Compound & Space group & Theory & Remark & E_f [eV/atom] \\
\hline
HfPtS4 & P2/m & DFT-PBE & doubtful: it includes the strain energy of another functional's geometry & -1.0 \\
Ta4CoNi3Si4 & Pm & MACE-MPA-0 (machine-learned potential) & - & -0.7 \\